Computed values

When a (010) surface slab of TiSiO₄ (roughly 9 angstroms thick, using the ordered phase's crystallographic axes, outermost oxygen atoms replaced by sulfur) is calculated with HSE, the calculated direct gap Eg,dir is 1.748 eV.
We ran HSE on the (110) surface of CoPt2Ni (Pmm2) (6.5 Å film) (remark: doubtful: it includes the strain energy of another functional's geometry) and found that its γ_surf is 1.5 J m-2.
When the point defect Zr_Pd in pyrite-type PdN₂ (sublattice concentration 1/16) is calculated with r²SCAN (remark: doubtful), the substitutional energy is -2.4 eV.
When AgPdZnSi₂ (#5) is calculated with HSE12, the calculated energy band gap is 0.0 eV.